Simulation summary

rhombohedral GeTe, antimony substituting for germanium, Δμ_i = 0 for all elements, relative to the elemental phases by r2SCAN+rVV10 with HSE06 band edges (remark: not checked against measurements) → formation energy (E_F = E_g/2) 0.37 eV, stable charge state q at midgap E_F 1 e
Si2ON2 in Cmc21, no. 36, indium substituting for silicon, Δμ_i = 0 for all elements, relative to the elemental phases by HSE06 (remark: a lower state may be missing; not checked against measurements) → formation energy (E_F = E_g/2) 4.52 eV, stable charge state q at midgap E_F -1 e, defect formation energy of the +1 charge state for E_F at the valence band edge 6.81 eV, defect formation energy of the 0 charge state for E_F at the valence band edge 7.00 eV, defect formation energy of the -1 charge state for E_F at the valence band edge 7.82 eV, defect formation energy of the -3 charge state for E_F at the valence band edge 19.29 eV
WO3 in P21/c, no. 14, molybdenum substituting for tungsten, Δμ_i = 0 for all elements, relative to the elemental phases by r2SCAN with HSE06 band edges (remark: not checked against measurements) → formation energy (E_F = E_g/2) 1.05 eV, stable charge state q at midgap E_F 0.00 e
wurtzite AlN in P63mc, no. 186, antimony substituting for aluminum, Δμ_i = 0 for all elements, relative to the elemental phases by HSE06 (remark: not checked against measurements) → formation energy (E_F = E_g/2) 6.52 eV, stable charge state q at midgap E_F 2 e, defect formation energy of the +2 charge state for E_F at the valence band edge 0.92 eV, defect formation energy of the 0 charge state for E_F at the valence band edge 7.36 eV, defect formation energy of the -1 charge state for E_F at the valence band edge 12.12 eV, defect formation energy of the -2 charge state for E_F at the valence band edge 16.92 eV
o-HfO2 in Pca21, no. 29, ruthenium substituting for hafnium, Δμ_i = 0 for all elements, relative to the elemental phases by HSE06 (remark: a hybrid suits this metal reservoir poorly; not checked against measurements) → formation energy (E_F = E_g/2) 8.62 eV, stable charge state q at midgap E_F -1 e, defect formation energy of the +3 charge state for E_F at the valence band edge 6.42 eV, defect formation energy of the +2 charge state for E_F at the valence band edge 6.44 eV, defect formation energy of the +1 charge state for E_F at the valence band edge 7.08 eV, defect formation energy of the 0 charge state for E_F at the valence band edge 8.95 eV
zinc-blende ZnSe, silicon interstitial, Δμ_i = 0 for all elements, relative to the elemental phases by HSE06 (remark: a lower state may be missing; not checked against measurements) → formation energy (E_F = E_g/2) 3.89 eV, stable charge state q at midgap E_F 2 e, defect formation energy of the +2 charge state for E_F at the valence band edge 1.47 eV, defect formation energy of the +1 charge state for E_F at the valence band edge 3.00 eV, defect formation energy of the 0 charge state for E_F at the valence band edge 4.56 eV
4H-SiC, boron interstitial, Δμ_i = 0 for all elements, relative to the elemental phases by rev-vdW-DF2 with HSE06 band edges (remark: a lower state may be missing; not checked against measurements) → formation energy (E_F = E_g/2) 5.21 eV, stable charge state q at midgap E_F 1 e
cubic SrTiO3 in Pm-3m, interstitial Cl, with the pure elements as reservoirs by rev-vdW-DF2 with HSE06 band edges (remark: a lower state may be missing; the guest may have taken a host atom's site; not checked against measurements) → formation energy (E_F = E_g/2) 3.57 eV, stable charge state q at midgap E_F 1 e